| formula | symmetry | functional | bulk modulus [GPa] |
|---|---|---|---|
| O3TiV | R3c | r²SCAN | 213 |